Calculated properties

When InGa5As3Sb3 (P3m1, no. 156) (+2.4% (0001) biaxial strain) is calculated with N12, the E_strain is 10.55 meV per atom and the average in-plane stress (tensile positive) is 2.669 GPa. When chalcopyrite zinc silicon nitride ((110) in-plane biaxial strain of +2%, no out-of-plane cell relaxation) is calculated with r2SCAN, the E_strain is 12.94 meV per atom and the average in-plane stress (tensile positive) is 9.714 GPa. When rock-salt lead selenide (+1.2% (110) biaxial strain) is calculated with vdW-DF2, the E_strain is 2.190 meV per atom and the average in-plane stress (tensile positive) is 0.887 GPa. When Hg2MgZn3S6 (Cm, no. 8) (under +2.25% shear between [001] and [010]) is calculated with PBEsol, the E_strain is 0.729 meV per atom and the tangential stress is 0.478 GPa. When In2Ga2SSe3 (Pm, no. 6) ((001) in-plane biaxial strain of -3%, no out-of-plane cell relaxation) is calculated with PET-OMat-S+D3(BJ) (machine-learned potential), the E_strain is 15.60 meV per atom and the average in-plane stress (tensile positive) is -3.438 GPa. When ScZnAlO4 (R3m, no. 160) (-3.6% uniaxial strain parallel to [0001]) is calculated with PET-OMat-S (machine-learned potential), the E_strain is 9.465 meV per atom and the applied uniaxial stress (σ > 0 for tension) is -7.372 GPa. We ran rigid-ion Morse (force field) on MgZnO2 (P4/mmm, no. 123) (+3% strain along [110], no Poisson relaxation) and found that its E_strain is 6.889 meV per atom and its applied uniaxial stress (σ > 0 for tension) is 7.354 GPa. We ran LDA on 2H-tin disulfide ((0001) in-plane biaxial strain of -4.5%, no out-of-plane cell relaxation) and found that its E_strain is 52.91 meV per atom and its average in-plane stress (tensile positive) is -9.563 GPa. When HZO (I-4m2, no. 119) ((001) in-plane biaxial strain of +1.5%, no out-of-plane cell relaxation) is calculated with PBEsol, the E_strain is 8.199 meV per atom and the average in-plane stress (tensile positive) is 6.420 GPa. We ran mBEEF on beta-cristobalite silica (I-42d, no. 122) (+1% uniaxial strain parallel to [100]) and found that its E_strain is 0.116 meV per atom and its applied uniaxial stress (σ > 0 for tension) is 0.757 GPa. We ran rigid-ion Morse (force field) on MgO (Fm-3m) (+2.4% biaxial strain in the (110) plane) and found that its E_strain is 11.13 meV per atom and its average in-plane stress (tensile positive) is 7.556 GPa. When FeRu3Ga12 (Amm2, no. 38) (+1.2% (001) biaxial strain) is calculated with PBEsol, the E_strain is 3.469 meV per atom and the average in-plane stress (tensile positive) is 2.696 GPa. When famatinite (Cu3SbS4) (-1% uniaxial strain parallel to [100]) is calculated with HSE06, the E_strain is 0.307 meV per atom and the applied uniaxial stress (σ > 0 for tension) is -0.498 GPa. We ran MACE-MPA-0 (machine-learned potential) on Cs2MoO2S2 (C2/c) (-3.6% biaxial strain in the (001) plane) and found that its E_strain is 6.752 meV per atom and its average in-plane stress (tensile positive) is -1.025 GPa. When Cd5Hg2S6Se (Imm2, no. 44) (-2% uniaxial strain parallel to [100]) is calculated with PET-OMat-S (machine-learned potential), the E_strain is 1.581 meV per atom and the applied uniaxial stress (σ > 0 for tension) is -0.955 GPa. When ZnSeF (C2) (+2.4% biaxial strain in the (001) plane, other dimensions held) is calculated with r²SCAN+D3(BJ)-ATM, the E_strain is 4.980 meV per atom and the average in-plane stress (tensile positive) is 1.562 GPa. We ran PET-MAD-S 1.6 (machine-learned potential) on magnesium selenide (R3m, no. 160) (+2% uniaxial strain parallel to [1-100]) and found that its E_strain is 1.538 meV per atom and its applied uniaxial stress (σ > 0 for tension) is 0.959 GPa. We ran MS2 on InAl2BN4 (P-42m, no. 111) (+2% (001) biaxial strain) and found that its E_strain is 8.049 meV per atom and its average in-plane stress (tensile positive) is 6.295 GPa. When chalcopyrite AgInSe2 (I-42d) (-4.5% uniaxial strain along [110]) is calculated with PBEsol, the E_strain is 7.314 meV per atom and the applied uniaxial stress (σ > 0 for tension) is -1.828 GPa. We ran PBEsol on Ga2AlAs3 (P3m1, no. 156) (+1.2% (0001) biaxial strain) and found that its E_strain is 3.258 meV per atom and its average in-plane stress (tensile positive) is 1.877 GPa. When VRhZn (P4/nmm, no. 129) (-1% (001) biaxial strain) is calculated with optB88-vdW, the E_strain is 1.890 meV per atom and the average in-plane stress (tensile positive) is -2.154 GPa. When GeSi3 (Cmcm) (-0.75% biaxial strain in the (001) plane) is calculated with Tersoff (force field), the E_strain is 1.424 meV per atom and the average in-plane stress (tensile positive) is -1.489 GPa. We ran PET-OMat-S (machine-learned potential) on Hf2Sn (Cmmm) (+2% biaxial strain in the (100) plane, other dimensions held) and found that its E_strain is 11.39 meV per atom and its average in-plane stress (tensile positive) is 3.999 GPa. We ran r2SCAN on HfZrGe2O8 (I-4m2, no. 119) ((100) in-plane biaxial strain of +3%, no out-of-plane cell relaxation) and found that its E_strain is 34.04 meV per atom and its average in-plane stress (tensile positive) is 14.42 GPa.